Within r²SCAN+rVV10, La₂YF₃At₆ (space group Cm, no. 8) is found to have an energy of formation of -2.67 eV/atom.
Within MACE-MPA-0 (machine-learned potential), TaIrCoAl (space group R3m) is found to have an energy of formation of -0.58 eV/atom.
Within r2SCAN meta-GGA, MgBe₂Se₃ (space group Cc, no. 9) is found to have a mean distance from the Se site to its first shell of neighbours of 2.295 Å.
Ti2AgCu (space group P4mm) was studied in MS-PBEl, where its density of states within about 0.2 eV of the Fermi level equals 0.579 states/eV per atom and its mean Fermi velocity equals 3.710 10⁵ m/s.